Relaxed structures from a DFT study of vanadium (V, which isn't a vacancy) on C's site in SiC (P63mc)

They can include metastable forms and reference structures, such as a clean host or a free molecule. Learned potentials proposed many of the starting structures, and made any amorphous part.

A periodic cell (C47Si48V, charge +1, atomic moments summing to 1.4 μB), relaxed in r2SCAN with forces of up to 0.23 eV/Å left:
96
Lattice="0 0 10.0772 9.2335 5.3309 0 0 10.6619 0" pbc="T T T"
Si 4.602 2.659 0.005
Si 3.059 5.321 0.01
Si 1.521 7.975 0.002
Si 4.6 7.979 0.006
Si 7.665 7.995 0.002
Si 6.14 10.654 0.011
Si 9.209 10.657 0.008
V 1.022 11.236 1.442
C 1.523 2.655 1.905
C 4.62 2.667 1.887
C 3.092 5.301 1.892
C 6.196 5.355 1.866
C 1.56 7.906 1.895
C 4.595 7.995 1.893
C 7.622 8.062 1.894
C 3.067 10.647 1.907
C 9.223 10.645 1.894
C 6.14 10.691 1.893
C 7.736 13.352 1.867
Si 7.864 4.541 2.428
Si 1.535 4.436 2.538
Si 4.652 4.435 2.518
Si 3.094 7.058 2.53
Si 6.131 7.12 2.52
Si 4.614 9.775 2.538
Si 7.661 9.813 2.53
Si 9.232 12.414 2.522
Si 6.168 12.473 2.518
Si 3.103 1.793 2.572
Si 9.086 7.285 2.7
Si 1.637 9.551 2.725
C 1.539 4.439 4.426
C 4.622 4.433 4.404
C 7.731 4.464 4.37
C 0.002 7.099 4.416
C 3.081 7.089 4.422
C 6.147 7.114 4.414
C 4.616 9.776 4.427
C 7.681 9.786 4.421
C 3.067 12.431 4.442
C 6.151 12.449 4.406
C 9.204 7.151 4.525
C 1.564 9.724 4.541
Si 4.62 2.667 5.046
Si 3.086 5.318 5.043
Si 6.164 5.328 5.002
Si 4.61 7.992 5.045
Si 6.15 10.675 5.044
Si 9.227 10.658 5.045
Si 7.697 13.337 5.004
Si 0.001 0.001 5.051
Si 1.535 2.678 5.078
Si 1.547 7.942 5.088
Si 7.654 8.029 5.079
Si 3.091 10.653 5.082
C 4.605 2.66 6.931
C 3.065 5.314 6.931
C 6.133 5.317 6.89
C 9.209 5.319 6.936
C 1.535 7.958 6.947
C 4.601 7.99 6.931
C 7.66 8.014 6.94
C 6.135 10.662 6.931
C 9.22 10.651 6.932
C 7.672 13.318 6.894
C 1.526 2.66 6.957
C 3.067 10.655 6.961
Si 6.145 3.549 7.543
Si 4.6 6.208 7.548
Si 7.64 6.23 7.5
Si 7.677 11.543 7.549
Si 9.216 14.17 7.506
Si 1.519 0.878 7.553
Si 3.072 3.545 7.564
Si 1.527 6.192 7.575
Si 3.063 8.866 7.564
Si 6.127 8.89 7.572
Si 9.209 8.882 7.563
Si 4.607 11.552 7.564
C 6.139 3.546 9.446
C 4.582 6.209 9.446
C 7.584 6.244 9.368
C 7.67 11.531 9.447
C 9.199 14.13 9.38
C 3.066 3.543 9.458
C 1.52 6.198 9.466
C 3.061 8.861 9.456
C 6.127 8.884 9.464
C 9.204 8.881 9.457
C 1.495 11.522 9.451
C 4.606 11.55 9.458
Si 9.031 5.236 9.793
Si 3.11 10.619 10.05
Si 1.512 2.709 10.058
Si 6.108 5.327 10.063
Si 7.667 13.295 10.065

A periodic cell (C47Si48V, charge +1, atomic moments summing to 2.9 μB), relaxed in r2SCAN with forces of up to 0.28 eV/Å left:
96
Lattice="0 0 10.0772 9.2335 5.3309 0 0 10.6619 0" pbc="T T T"
Si 4.597 2.655 0.003
Si 3.059 5.323 0.004
Si 4.598 7.978 0.005
Si 6.138 10.65 0.005
Si 9.207 10.656 0.005
V 1.011 0.583 1.456
C 1.528 2.682 1.909
C 4.614 2.664 1.887
C 3.097 5.311 1.888
C 6.189 5.352 1.865
C 1.549 7.912 1.898
C 4.6 7.994 1.894
C 7.626 8.048 1.896
C 3.085 10.644 1.91
C 9.223 10.65 1.894
C 6.144 10.689 1.888
C 7.728 13.345 1.866
Si 7.833 15.182 2.43
Si 4.649 4.433 2.518
Si 1.545 4.455 2.531
Si 3.098 7.061 2.531
Si 6.131 7.114 2.524
Si 4.628 9.774 2.532
Si 7.663 9.816 2.531
Si 9.226 12.416 2.525
Si 6.162 12.471 2.518
Si 3.099 1.789 2.582
Si 9.12 7.369 2.715
Si 1.699 9.547 2.716
C 3.067 1.771 4.45
C 1.539 4.444 4.422
C 4.619 4.434 4.405
C 7.723 4.46 4.369
C 3.08 7.093 4.42
C 6.146 7.112 4.415
C 4.617 9.773 4.423
C 7.682 9.783 4.42
C 6.149 12.446 4.405
C 9.232 12.429 4.416
C 9.207 7.156 4.521
C 1.568 9.726 4.523
Si 4.62 2.667 5.049
Si 3.084 5.32 5.045
Si 6.16 5.326 5.007
Si 9.232 5.33 5.04
Si 4.61 7.992 5.048
Si 6.149 10.673 5.045
Si 9.226 10.659 5.048
Si 7.693 13.334 5.008
Si 1.543 2.684 5.082
Si 1.542 7.942 5.086
Si 7.648 8.026 5.085
Si 3.095 10.655 5.083
C 4.602 2.657 6.932
C 3.063 5.315 6.931
C 6.133 5.315 6.891
C 9.211 5.319 6.922
C 1.532 7.96 6.944
C 4.599 7.989 6.932
C 7.659 8.009 6.943
C 6.135 10.658 6.931
C 9.218 10.651 6.932
C 7.669 13.316 6.892
C 1.525 2.662 6.955
C 3.068 10.652 6.956
Si 6.143 3.546 7.544
Si 4.6 6.207 7.549
Si 7.645 6.222 7.505
Si 7.676 11.542 7.549
Si 9.211 14.173 7.506
Si 1.519 0.877 7.553
Si 3.07 3.546 7.568
Si 1.525 6.194 7.576
Si 3.061 8.865 7.563
Si 6.126 8.885 7.575
Si 9.208 8.881 7.562
Si 4.606 11.548 7.568
C 1.51 0.872 9.437
C 6.135 3.542 9.445
C 4.585 6.209 9.446
C 7.595 6.23 9.369
C 7.669 11.529 9.446
C 9.192 14.127 9.37
C 3.062 3.544 9.462
C 1.519 6.2 9.467
C 3.057 8.857 9.456
C 6.128 8.878 9.467
C 9.198 8.882 9.455
C 4.6 11.543 9.462
Si 9.053 5.229 9.842
Si 1.502 2.698 10.044
Si 3.087 10.614 10.045
Si 6.112 5.324 10.058
Si 1.512 7.985 10.076
Si 7.671 7.981 10.074
Si 7.666 13.294 10.058

A periodic cell (C47Si48V, charge -1), relaxed in r2SCAN with forces of up to 0.47 eV/Å left:
96
Lattice="0 0 10.0772 9.2335 5.3309 0 0 10.6619 0" pbc="T T T"
Si 1.495 2.66 0.013
Si 4.6 2.665 0.012
Si 3.059 5.319 0.014
Si 1.524 8.001 0.014
Si 4.606 7.985 0.011
Si 7.68 7.986 0.017
Si 6.144 10.664 0.017
Si 9.217 10.656 0.014
V 0.903 11.069 1.458
C 1.541 2.661 1.904
C 0 5.323 1.898
C 3.1 5.303 1.893
C 6.202 5.354 1.862
C 1.576 7.921 1.906
C 4.61 7.994 1.895
C 7.633 8.07 1.904
C 3.103 10.643 1.912
C 6.152 10.698 1.896
C 4.616 13.323 1.89
C 7.743 13.355 1.871
Si 7.964 15.258 2.381
Si 1.545 4.417 2.521
Si 4.661 4.434 2.506
Si 0.008 7.099 2.518
Si 3.103 7.064 2.524
Si 6.148 7.117 2.509
Si 4.619 9.784 2.525
Si 7.673 9.812 2.526
Si 6.177 12.482 2.51
Si 9.132 7.226 2.643
Si 3.063 12.426 2.562
Si 1.681 9.587 2.772
C 1.548 4.448 4.419
C 4.629 4.434 4.397
C 0.015 7.108 4.419
C 3.096 7.091 4.423
C 6.16 7.113 4.407
C 4.639 9.776 4.425
C 7.694 9.794 4.418
C 3.071 12.427 4.445
C 6.163 12.453 4.406
C 7.742 15.129 4.363
C 9.214 7.165 4.504
C 1.601 9.714 4.586
Si 0.02 0.011 5.021
Si 0.005 5.334 5.042
Si 3.094 5.318 5.037
Si 6.181 5.321 4.985
Si 4.628 7.994 5.042
Si 6.164 10.68 5.041
Si 4.623 13.328 5.036
Si 7.708 13.357 4.997
Si 1.535 2.68 5.066
Si 1.566 7.945 5.1
Si 7.676 8.032 5.062
Si 3.114 10.651 5.094
C 1.531 2.666 6.947
C 4.608 2.662 6.928
C 3.069 5.316 6.93
C 6.131 5.316 6.872
C 9.216 5.332 6.916
C 4.61 7.993 6.932
C 7.665 8.026 6.924
C 6.146 10.669 6.933
C 9.227 10.657 6.933
C 7.682 13.325 6.894
C 1.543 7.958 6.958
C 3.083 10.659 6.965
Si 6.151 3.554 7.541
Si 4.606 6.209 7.548
Si 7.636 6.239 7.472
Si 9.225 14.19 7.51
Si 1.528 0.884 7.563
Si 3.072 3.544 7.574
Si 1.533 6.198 7.585
Si 3.073 8.872 7.571
Si 6.138 8.895 7.577
Si 9.217 8.882 7.565
Si 4.614 11.556 7.576
Si 7.687 11.553 7.554
C 7.546 6.27 9.313
C 6.142 3.552 9.444
C 4.581 6.212 9.444
C 1.521 11.536 9.422
C 7.68 11.544 9.45
C 9.21 14.169 9.381
C 3.058 3.541 9.464
C 1.523 6.21 9.474
C 3.07 8.868 9.46
C 6.136 8.895 9.468
C 9.208 8.882 9.457
C 4.608 11.556 9.465
Si 9.019 5.322 9.768
Si 6.115 5.336 10.064
Si 3.091 10.635 10.067
Si 7.684 13.318 10.075

A periodic cell (C47Si48V, charge -3), relaxed in r2SCAN with forces of up to 0.36 eV/Å left:
96
Lattice="0 0 10.0772 9.2335 5.3309 0 0 10.6619 0" pbc="T T T"
Si 1.451 2.638 0.021
Si 4.579 2.643 0.013
Si 3.054 5.31 0.018
Si 7.708 7.949 0.036
Si 1.504 8.034 0.037
Si 4.6 7.981 0.015
Si 3.01 10.6 0.022
Si 6.125 10.652 0.018
Si 9.213 10.656 0.015
V 0.995 0.574 1.492
C 1.534 2.715 1.926
C 4.607 2.659 1.891
C 3.12 5.304 1.894
C 6.224 5.357 1.866
C 1.584 7.866 1.921
C 4.612 7.989 1.9
C 7.605 8.099 1.92
C 3.121 10.634 1.927
C 6.153 10.709 1.894
C 9.227 10.661 1.9
C 7.751 13.373 1.865
Si 8.046 15.304 2.347
Si 1.552 4.429 2.515
Si 4.672 4.432 2.5
Si 0.006 7.096 2.511
Si 3.11 7.055 2.527
Si 6.148 7.119 2.511
Si 4.612 9.791 2.516
Si 7.667 9.826 2.527
Si 6.175 12.49 2.499
Si 3.045 1.758 2.58
Si 9.116 7.302 2.654
Si 1.647 9.574 2.652
C 7.754 4.476 4.349
C 4.634 4.436 4.399
C 1.552 4.471 4.419
C 0.009 7.112 4.414
C 3.103 7.094 4.426
C 6.165 7.113 4.414
C 4.649 9.77 4.42
C 7.696 9.801 4.425
C 6.159 12.456 4.399
C 3.072 1.773 4.454
C 9.213 7.187 4.515
C 1.598 9.714 4.514
Si 0.035 0.019 4.997
Si 4.619 2.666 5.038
Si 0.007 5.343 5.044
Si 3.097 5.324 5.042
Si 6.194 5.32 4.984
Si 4.632 7.996 5.044
Si 6.16 10.68 5.041
Si 7.705 13.365 4.984
Si 1.535 2.698 5.062
Si 1.566 7.961 5.078
Si 7.677 8.036 5.079
Si 3.104 10.641 5.062
C 1.529 2.67 6.937
C 4.603 2.657 6.93
C 3.072 5.314 6.936
C 6.139 5.314 6.878
C 9.222 5.324 6.892
C 1.538 7.955 6.941
C 4.608 7.991 6.933
C 7.658 8.015 6.941
C 3.078 10.65 6.937
C 6.139 10.665 6.935
C 9.224 10.656 6.933
C 7.672 13.32 6.878
Si 6.147 3.548 7.544
Si 7.661 6.219 7.502
Si 9.217 14.186 7.501
Si 3.064 3.537 7.584
Si 1.53 6.2 7.59
Si 4.611 6.207 7.554
Si 3.063 8.872 7.571
Si 6.135 8.887 7.59
Si 9.215 8.877 7.571
Si 1.525 11.541 7.563
Si 4.596 11.546 7.584
Si 7.681 11.551 7.554
C 7.603 6.218 9.344
C 9.185 14.136 9.343
C 1.515 0.875 9.38
C 6.13 3.539 9.445
C 4.588 6.202 9.448
C 7.666 11.533 9.448
C 3.04 3.526 9.472
C 1.523 6.213 9.477
C 3.063 8.847 9.453
C 6.141 8.874 9.477
C 9.192 8.892 9.453
C 4.574 11.531 9.472
Si 9.109 5.259 9.884
Si 6.134 5.329 10.066
Si 7.681 13.309 10.065

A periodic cell (C47Si48V, charge -2, atomic moments summing to 0.7 μB), relaxed in r2SCAN with forces of up to 0.35 eV/Å left:
96
Lattice="0 0 10.0772 9.2335 5.3309 0 0 10.6619 0" pbc="T T T"
Si 1.482 2.662 0.018
Si 4.594 2.654 0.012
Si 3.062 5.316 0.015
Si 1.517 8.008 0.021
Si 4.608 7.982 0.013
Si 7.696 7.968 0.025
Si 3.065 10.618 0.002
Si 6.138 10.657 0.017
Si 9.218 10.658 0.014
V 0.97 11.193 1.472
C 1.536 2.706 1.917
C 3.117 5.307 1.893
C 6.22 5.358 1.862
C 1.583 7.889 1.908
C 4.615 7.994 1.896
C 7.621 8.09 1.91
C 3.114 10.637 1.914
C 6.155 10.706 1.894
C 9.232 10.661 1.898
C 4.612 13.323 1.889
C 7.75 13.368 1.864
Si 8.02 15.289 2.357
Si 1.552 4.431 2.519
Si 4.671 4.435 2.502
Si 0.008 7.099 2.511
Si 3.11 7.062 2.523
Si 6.152 7.121 2.508
Si 4.616 9.789 2.519
Si 7.672 9.822 2.526
Si 6.178 12.489 2.501
Si 3.047 1.765 2.567
Si 9.126 7.28 2.659
Si 1.658 9.58 2.693
C 4.635 4.437 4.397
C 1.552 4.463 4.42
C 7.754 4.476 4.354
C 0.013 7.112 4.413
C 3.102 7.094 4.422
C 6.164 7.116 4.411
C 4.643 9.777 4.421
C 7.695 9.801 4.422
C 3.071 12.433 4.446
C 6.162 12.458 4.399
C 9.213 7.182 4.517
C 1.597 9.716 4.536
Si 0.032 0.019 5.008
Si 4.622 2.668 5.034
Si 0.008 5.341 5.041
Si 3.099 5.323 5.037
Si 6.193 5.323 4.983
Si 4.63 7.998 5.039
Si 6.162 10.684 5.038
Si 7.708 13.364 4.986
Si 1.536 2.691 5.065
Si 1.567 7.956 5.082
Si 7.677 8.038 5.074
Si 3.104 10.647 5.072
C 1.531 2.67 6.945
C 4.609 2.661 6.926
C 3.075 5.316 6.931
C 6.141 5.317 6.876
C 9.224 5.327 6.904
C 1.543 7.956 6.943
C 4.611 7.993 6.93
C 7.662 8.021 6.936
C 3.08 10.653 6.949
C 6.143 10.668 6.932
C 9.227 10.658 6.932
C 7.678 13.323 6.881
Si 6.152 3.552 7.541
Si 4.613 6.208 7.549
Si 7.656 6.228 7.492
Si 9.223 14.185 7.501
Si 1.529 0.882 7.563
Si 3.072 3.541 7.577
Si 1.535 6.199 7.584
Si 3.069 8.871 7.568
Si 6.138 8.891 7.583
Si 9.217 8.882 7.568
Si 4.605 11.552 7.576
Si 7.685 11.553 7.551
C 7.594 6.237 9.338
C 6.14 3.546 9.443
C 4.591 6.207 9.444
C 1.522 11.534 9.405
C 7.675 11.537 9.446
C 9.201 14.14 9.354
C 3.056 3.535 9.466
C 1.528 6.207 9.471
C 3.07 8.856 9.455
C 6.142 8.884 9.471
C 9.203 8.889 9.455
C 4.598 11.544 9.464
Si 9.079 5.266 9.837
Si 6.132 5.332 10.064
Si 7.685 13.311 10.067

A periodic cell (C47Si48V, atomic moments summing to 2.1 μB), relaxed in r2SCAN with forces of up to 0.41 eV/Å left:
96
Lattice="0 0 10.0772 9.2335 5.3309 0 0 10.6619 0" pbc="T T T"
Si 4.594 2.653 0.005
Si 3.06 5.317 0.01
Si 1.513 7.982 0.01
Si 4.595 7.979 0.008
Si 7.668 7.982 0.009
Si 6.133 10.653 0.011
Si 9.207 10.653 0.008
V 1.01 0.584 1.483
C 1.521 2.68 1.911
C 4.615 2.665 1.888
C 3.104 5.3 1.892
C 6.206 5.356 1.865
C 1.565 7.877 1.901
C 4.595 7.993 1.895
C 7.605 8.079 1.9
C 3.078 10.64 1.911
C 9.219 10.645 1.894
C 6.14 10.7 1.893
C 7.74 13.358 1.866
Si 7.921 4.572 2.401
Si 1.541 4.438 2.529
Si 4.66 4.434 2.513
Si 3.096 7.052 2.529
Si 6.13 7.121 2.517
Si 4.611 9.78 2.529
Si 7.655 9.818 2.529
Si 9.231 12.411 2.519
Si 6.168 12.481 2.513
Si 3.09 1.785 2.578
Si 9.075 7.295 2.686
Si 1.621 9.54 2.69
C 3.065 1.771 4.45
C 1.541 4.447 4.423
C 4.626 4.434 4.404
C 7.739 4.468 4.361
C 0.001 7.099 4.415
C 3.085 7.09 4.423
C 6.149 7.114 4.413
C 4.621 9.774 4.423
C 7.681 9.788 4.422
C 6.152 12.451 4.404
C 9.203 7.163 4.522
C 1.57 9.72 4.525
Si 0.01 0.007 5.039
Si 4.619 2.667 5.046
Si 3.087 5.319 5.043
Si 6.173 5.327 4.998
Si 4.613 7.993 5.045
Si 6.15 10.676 5.043
Si 9.227 10.66 5.045
Si 7.698 13.345 4.999
Si 1.532 2.683 5.075
Si 1.548 7.947 5.082
Si 7.657 8.028 5.082
Si 3.09 10.648 5.075
C 4.603 2.658 6.932
C 3.066 5.313 6.931
C 6.137 5.315 6.888
C 9.215 5.32 6.926
C 1.532 7.957 6.943
C 4.599 7.989 6.932
C 7.657 8.011 6.944
C 6.134 10.661 6.931
C 9.219 10.651 6.932
C 7.672 13.319 6.889
C 1.525 2.662 6.953
C 3.067 10.652 6.953
Si 6.145 3.548 7.544
Si 4.603 6.206 7.548
Si 7.649 6.223 7.508
Si 7.676 11.545 7.549
Si 9.214 14.175 7.509
Si 1.52 0.878 7.562
Si 3.068 3.543 7.57
Si 1.526 6.193 7.577
Si 3.06 8.866 7.566
Si 6.126 8.887 7.577
Si 9.208 8.879 7.565
Si 4.602 11.547 7.569
C 1.506 0.871 9.438
C 6.134 3.541 9.446
C 4.584 6.208 9.445
C 7.597 6.23 9.37
C 7.667 11.528 9.447
C 9.194 14.127 9.371
C 3.058 3.54 9.462
C 1.52 6.196 9.467
C 3.054 8.857 9.457
C 6.125 8.88 9.467
C 9.197 8.88 9.457
C 4.594 11.541 9.461
Si 9.057 5.23 9.863
Si 1.495 2.688 10.06
Si 6.116 5.326 10.062
Si 3.074 10.614 10.061
Si 7.67 13.296 10.063

A periodic cell (C47Si48V, charge +2, atomic moments summing to 0.7 μB), relaxed in r2SCAN with forces of up to 0.57 eV/Å left:
96
Lattice="0 0 10.0772 9.2335 5.3309 0 0 10.6619 0" pbc="T T T"
Si 4.607 2.66 0
Si 3.063 5.333 0.006
Si 1.522 7.974 0.003
Si 4.605 7.975 0.006
Si 7.667 7.993 0.003
Si 6.15 10.648 0.007
Si 9.21 10.662 0.006
V 1.168 11.334 1.368
C 1.544 2.663 1.896
C 4.63 2.673 1.886
C 3.086 5.307 1.891
C 6.182 5.354 1.869
C 1.549 7.917 1.897
C 4.592 7.993 1.894
C 7.631 8.045 1.897
C 9.218 10.642 1.894
C 3.079 10.668 1.897
C 6.138 10.681 1.891
C 7.727 13.339 1.869
Si 4.637 4.438 2.526
Si 1.533 4.45 2.547
Si 7.737 4.466 2.487
Si 3.087 7.066 2.536
Si 6.126 7.123 2.53
Si 4.621 9.765 2.547
Si 7.662 9.803 2.536
Si 9.231 12.406 2.53
Si 6.161 12.458 2.526
Si 3.137 1.812 2.591
Si 9.09 7.25 2.682
Si 1.589 9.577 2.685
C 3.07 1.772 4.447
C 1.535 4.44 4.429
C 4.617 4.435 4.41
C 7.718 4.456 4.387
C 3.075 7.093 4.423
C 6.143 7.112 4.418
C 4.612 9.771 4.429
C 7.68 9.778 4.423
C 6.149 12.442 4.41
C 9.231 12.426 4.418
C 9.203 7.14 4.508
C 1.551 9.73 4.509
Si 3.08 5.322 5.047
Si 6.15 5.333 5.019
Si 4.606 7.989 5.05
Si 6.149 10.667 5.047
Si 9.222 10.655 5.05
Si 7.694 13.321 5.019
Si 1.534 2.678 5.072
Si 4.623 2.669 5.052
Si 9.232 5.33 5.056
Si 1.54 7.947 5.081
Si 7.652 8.021 5.08
Si 3.087 10.651 5.072
C 4.606 2.659 6.931
C 3.065 5.317 6.93
C 6.136 5.317 6.902
C 9.211 5.318 6.939
C 1.531 7.966 6.946
C 4.601 7.988 6.933
C 7.664 8.005 6.945
C 6.138 10.657 6.93
C 9.219 10.652 6.933
C 7.673 13.317 6.903
C 1.525 2.659 6.955
C 3.066 10.653 6.956
Si 1.52 0.877 7.54
Si 6.144 3.547 7.545
Si 4.6 6.209 7.55
Si 7.649 6.223 7.513
Si 7.678 11.54 7.55
Si 9.214 14.174 7.513
Si 3.076 3.55 7.555
Si 1.526 6.196 7.571
Si 3.065 8.862 7.557
Si 6.129 8.885 7.571
Si 9.208 8.884 7.557
Si 4.613 11.549 7.555
C 6.14 3.544 9.447
C 3.079 3.557 9.449
C 4.588 6.211 9.448
C 7.601 6.23 9.393
C 4.62 11.55 9.449
C 7.673 11.529 9.449
C 9.195 14.13 9.393
C 1.511 0.873 9.466
C 1.521 6.201 9.464
C 3.064 8.854 9.452
C 6.131 8.879 9.464
C 9.2 8.888 9.452
Si 9.025 5.212 9.866
Si 1.522 2.765 10.034
Si 3.156 10.597 10.033
Si 6.105 5.321 10.059
Si 7.661 13.288 10.06

A periodic cell (C47Si48V, charge +2, atomic moments summing to 2.2 μB), relaxed in r2SCAN with forces of up to 0.19 eV/Å left:
96
Lattice="0 0 10.0772 9.2335 5.3309 0 0 10.6619 0" pbc="T T T"
Si 4.604 2.66 0.003
Si 3.06 5.329 0.004
Si 4.602 7.977 0.005
Si 6.143 10.648 0.005
Si 9.21 10.66 0.003
V 1.04 11.254 1.397
C 1.529 2.659 1.907
C 4.62 2.668 1.886
C 3.088 5.311 1.888
C 6.184 5.351 1.864
C 1.544 7.937 1.892
C 4.599 7.994 1.894
C 7.645 8.028 1.89
C 9.223 10.647 1.892
C 3.065 10.655 1.911
C 6.14 10.68 1.889
C 7.725 13.337 1.864
Si 4.644 4.436 2.523
Si 1.54 4.458 2.542
Si 3.094 7.066 2.534
Si 6.133 7.112 2.527
Si 4.626 9.767 2.544
Si 7.666 9.81 2.534
Si 9.228 12.416 2.528
Si 6.162 12.465 2.524
Si 7.79 15.155 2.452
Si 3.117 1.799 2.584
Si 9.13 7.363 2.735
Si 1.687 9.561 2.741
C 3.068 1.771 4.449
C 1.537 4.44 4.426
C 4.618 4.434 4.406
C 7.718 4.456 4.375
C -0.001 7.097 4.417
C 3.077 7.094 4.421
C 6.145 7.112 4.415
C 4.614 9.773 4.428
C 7.681 9.779 4.42
C 6.15 12.444 4.407
C 9.21 7.146 4.528
C 1.563 9.732 4.536
Si 3.084 5.32 5.046
Si 6.154 5.328 5.01
Si 6.149 10.673 5.047
Si 9.224 10.657 5.05
Si 7.693 13.327 5.012
Si 9.224 15.985 5.05
Si 1.547 2.683 5.087
Si 4.623 2.668 5.051
Si 1.541 7.94 5.089
Si 4.608 7.991 5.051
Si 7.645 8.025 5.086
Si 3.097 10.658 5.089
C 4.602 2.658 6.933
C 3.062 5.315 6.931
C 6.129 5.314 6.893
C 9.206 5.317 6.929
C 1.534 7.961 6.945
C 4.6 7.989 6.934
C 7.662 8.01 6.942
C 6.136 10.658 6.932
C 9.219 10.652 6.933
C 7.668 13.315 6.895
C 1.526 2.66 6.961
C 3.068 10.655 6.963
Si 1.516 0.876 7.54
Si 6.142 3.546 7.543
Si 4.597 6.208 7.548
Si 7.637 6.226 7.495
Si 7.676 11.541 7.549
Si 9.212 14.165 7.499
Si 3.074 3.548 7.564
Si 1.525 6.194 7.574
Si 3.064 8.865 7.561
Si 6.127 8.887 7.572
Si 9.209 8.884 7.559
Si 4.61 11.551 7.565
C 1.493 0.865 9.443
C 6.138 3.544 9.444
C 4.584 6.21 9.447
C 7.586 6.239 9.368
C 7.67 11.527 9.447
C 9.196 14.121 9.374
C 3.071 3.549 9.46
C 1.52 6.202 9.466
C 3.062 8.861 9.455
C 6.13 8.878 9.465
C 9.204 8.883 9.453
C 4.608 11.549 9.461
Si 9.032 5.224 9.765
Si 1.518 2.724 10.04
Si 3.119 10.614 10.04
Si 6.106 5.322 10.058
Si 1.521 7.98 10.07
Si 7.669 7.991 10.067
Si 7.662 13.29 10.058

A periodic cell (C47Si48V, charge +3), relaxed in r2SCAN with forces of up to 0.40 eV/Å left:
96
Lattice="0 0 10.0772 9.2335 5.3309 0 0 10.6619 0" pbc="T T T"
Si 3.067 5.339 0.003
Si 4.612 7.975 0.002
Si 6.157 10.648 0.003
Si 9.212 10.668 0.002
V 1.241 11.376 1.383
C 1.526 2.641 1.887
C 4.638 2.678 1.881
C 3.076 5.301 1.889
C 6.173 5.352 1.87
C 1.541 7.912 1.892
C 4.585 7.985 1.89
C 7.623 8.04 1.892
C 9.207 10.639 1.89
C 3.05 10.663 1.886
C 6.128 10.676 1.889
C 7.72 13.332 1.871
Si 4.628 4.442 2.532
Si 7.676 4.431 2.518
Si 1.517 4.462 2.55
Si 3.08 7.061 2.538
Si 6.12 7.119 2.533
Si 4.622 9.745 2.549
Si 7.655 9.799 2.538
Si 6.16 12.447 2.532
Si 9.225 12.402 2.533
Si 3.171 1.832 2.604
Si 9.067 7.25 2.68
Si 1.578 9.556 2.682
C 3.075 1.775 4.449
C 1.531 4.433 4.427
C 4.615 4.436 4.412
C 7.707 4.45 4.396
C 3.07 7.091 4.422
C 6.141 7.111 4.418
C 4.604 9.771 4.426
C 7.676 9.775 4.422
C 6.148 12.441 4.412
C 9.228 12.425 4.418
C 9.204 7.13 4.498
C 1.543 9.736 4.5
Si 3.078 5.321 5.048
Si 6.143 5.337 5.03
Si 6.147 10.666 5.047
Si 7.693 13.313 5.03
Si 1.533 2.675 5.073
Si 4.629 2.673 5.059
Si 9.223 5.325 5.058
Si 1.535 7.944 5.081
Si 4.602 7.986 5.051
Si 7.649 8.019 5.08
Si 3.083 10.652 5.072
Si 9.217 10.654 5.051
C 4.609 2.66 6.934
C 3.064 5.318 6.928
C 6.138 5.319 6.91
C 9.209 5.316 6.937
C 1.53 7.968 6.945
C 4.601 7.988 6.931
C 7.667 8.002 6.945
C 6.138 10.656 6.928
C 9.218 10.652 6.931
C 7.675 13.318 6.91
C 1.525 2.656 6.959
C 3.063 10.654 6.959
Si 1.512 0.872 7.532
Si 6.148 3.549 7.548
Si 3.08 3.553 7.548
Si 7.654 6.222 7.52
Si 4.617 11.551 7.548
Si 9.215 14.178 7.52
Si 1.526 6.196 7.566
Si 4.6 6.21 7.55
Si 3.066 8.859 7.553
Si 6.129 8.885 7.566
Si 9.206 8.887 7.553
Si 7.678 11.54 7.55
C 6.147 3.549 9.449
C 3.091 3.564 9.446
C 4.594 6.212 9.449
C 7.622 6.23 9.407
C 7.677 11.534 9.449
C 4.632 11.556 9.446
C 9.206 14.147 9.408
C 1.529 0.882 9.482
C 1.525 6.203 9.461
C 3.07 8.857 9.45
C 6.135 8.88 9.46
C 9.206 8.891 9.45
Si 9.055 5.229 9.892
Si 1.535 2.775 9.995
Si 3.171 10.604 9.995
Si 4.618 2.666 10.07
Si 6.113 5.323 10.059
Si 1.526 7.972 10.074
Si 7.667 7.997 10.075
Si 7.666 13.294 10.059
